Simulation summary

## beta-BFe
r2SCAN+rVV10 results
atomization energy per atom: 5.87 eV/atom

## AsI₃ in R3̄, on the r2SCAN+rVV10 structure
diffusion Monte Carlo results
atomization energy per atom: 1.84 eV/atom
measured: cohesive energy 1.76 eV per atom (heats of formation)

## Ba6SbB3S12 in P21/c
r2SCAN+rVV10 results
atomization energy per atom: 4.94 eV/atom

## D022 VNi3 in I4/mmm
r²SCAN results
atomization energy per atom: 4.86 eV/atom

## B2 AlRu in Pm3̄m
r²SCAN results
atomization energy per atom: 5.66 eV/atom

## AlB2-type B₂Ti
r²SCAN results
atomization energy per atom: 6.80 eV/atom
measured: cohesive energy 435 kcal/mol (298 K)

## B2 MgY in Pm3̄m
r²SCAN results
atomization energy per atom: 3.04 eV/atom

## BiTaO4 in Pnna
r²SCAN results
atomization energy per atom: 6.03 eV/atom